Simulation summary

Sc3Y3AsS5 in Cm / PBEsol / density of electronic states g(E) within roughly 0.4 eV on either side of the Fermi level 0.449 states/eV per atom / Hill-averaged shear modulus G_H 53.85 GPa / E_VRH 137.0 GPa / ω_max(Γ) of the simulation cell 325.8 cm^-1 / energy of mixing ΔE_mix (reference states: Sc6AsS5 and Y6AsS5, both in space group C2/m) 21.53 meV per atom / Poisson's ratio ν_H in the Hill approximation 0.272
Mg5Si3 in I4/mcm / optB88-vdW / density of electronic states g(E) within roughly 0.4 eV on either side of the Fermi level 0.330 states/eV per atom
AlZn3Ag4Ca2 in C222, point defect Cd_Zn (8-fold site), 1 of 9 replaced / PBEsol (remark: doubtful) / density of electronic states g(E) within roughly 0.4 eV on either side of the Fermi level 0.417 states/eV per atom
Ti2CoSi2 in P4/mbm / HSE06 / density of electronic states g(E) within roughly 0.4 eV on either side of the Fermi level 0.297 states/eV per atom
Ta3NbTi2C6 in P3m1, Mn substituting for Ti (site 1 of 2), 1 in 8 / r2SCAN / density of electronic states g(E) within roughly 0.4 eV on either side of the Fermi level 0.333 states/eV per atom / spin polarisation in the vicinity of the Fermi level 2.93 % / M_tot per cell 2.411 μ_B / maximum site-projected spin moment 2.725 μ_B
BaAlGe in P63/mmc / vdW-DF3-opt2 / density of electronic states g(E) within roughly 0.4 eV on either side of the Fermi level 0.518 states/eV per atom
Zr3Hf in Pmm2, point defect Zr_Hf (q = 0), 32 atoms per supercell / PBEsol / density of electronic states g(E) within roughly 0.4 eV on either side of the Fermi level 1.145 states/eV per atom
MoBaSbO6 in P312, point defect O_i (q = 0), 27 atoms per supercell / PBEsol / density of electronic states g(E) within roughly 0.4 eV on either side of the Fermi level 0.100 states/eV per atom
GaRu4Sc5 in P4/mmm / OFR2 / density of electronic states g(E) within roughly 0.4 eV on either side of the Fermi level 0.725 states/eV per atom
Al12Co7 in P-1, point defect Ga_Al (site 4 of 6), 1 of 24 replaced / r2SCAN / density of electronic states g(E) within roughly 0.4 eV on either side of the Fermi level 0.549 states/eV per atom
CuMoO4-III in P-1 / PBEsol (remark: not the ground state; doubtful) / density of electronic states g(E) within roughly 0.4 eV on either side of the Fermi level 0.229 states/eV per atom
Ni3CoB2 in Fmm2, point defect Fe_Co, 16.7% Fe-doped / r2SCAN / density of electronic states g(E) within roughly 0.4 eV on either side of the Fermi level 0.682 states/eV per atom / spin polarisation in the vicinity of the Fermi level -29.38 % / M_tot per cell 10.31 μ_B / maximum site-projected spin moment 2.619 μ_B
CsF2 in I4/mmm / BLYP / density of electronic states g(E) within roughly 0.4 eV on either side of the Fermi level 0.584 states/eV per atom
In4GaAsSb4 in R3m, neutral As-on-In antisite (site 1 of 4), 30-atom cell / LDA / density of electronic states g(E) within roughly 0.4 eV on either side of the Fermi level 0.132 states/eV per atom
TiIr2Ga in I4/mmm, neutral B interstitial, 32-atom cell / r²SCAN+SOC / density of electronic states g(E) within roughly 0.4 eV on either side of the Fermi level 0.274 states/eV per atom
Pd3IrNb4Si4 in Pm, point defect Mo_Nb (site 3 of 4), 1 of 8 replaced / r2SCAN / density of electronic states g(E) within roughly 0.4 eV on either side of the Fermi level 0.493 states/eV per atom
AlPd5Hf in P4/mmm, point defect Cd_Pd (12-fold site), 1 of 20 replaced / HSE06 / density of electronic states g(E) within roughly 0.4 eV on either side of the Fermi level 0.116 states/eV per atom
TiHfC2 in P4/nmm, point defect V_Hf (q = 0), 32 atoms per supercell / WC / density of electronic states g(E) within roughly 0.4 eV on either side of the Fermi level 0.241 states/eV per atom
tricopper silicide in C2/m, point defect C_i (q = 0), 32 atoms per supercell / HSE06 / density of electronic states g(E) within roughly 0.4 eV on either side of the Fermi level 0.206 states/eV per atom
GaIn3Pd4Sr2 in P-4m2, point defect K_Sr, 1 of 8 replaced / HSE06 / density of electronic states g(E) within roughly 0.4 eV on either side of the Fermi level 0.391 states/eV per atom
In6GaZn17La6 in C2 / r²SCAN+SOC / density of electronic states g(E) within roughly 0.4 eV on either side of the Fermi level 0.403 states/eV per atom
VCuGa2 in P4/mmm, neutral V-on-Ga antisite, 32-atom cell / HSE06 / density of electronic states g(E) within roughly 0.4 eV on either side of the Fermi level 0.265 states/eV per atom
Pt2BaAs2 in I4/mmm, point defect V_Pt (q = 0), 25 atoms per supercell / BEEF-vdW / density of electronic states g(E) within roughly 0.4 eV on either side of the Fermi level 0.421 states/eV per atom
GaPd2U in Pnma, point defect Nb_U, 25% Nb-doped / LDA / density of electronic states g(E) within roughly 0.4 eV on either side of the Fermi level 1.635 states/eV per atom / spin polarisation in the vicinity of the Fermi level 58.08 % / M_tot per cell 5.688 μ_B / maximum site-projected spin moment 1.746 μ_B